DFT results

Formula  Symmetry  Method  Theoretical band gap [eV]  experiment
PbSe  I4_1/amd, No. 141  HSE06  1.10  PbSe (halite, Fm-3m): band gap 0.27 eV
V2PbBaO7  P2_1, No. 4  HSE06  4.13  -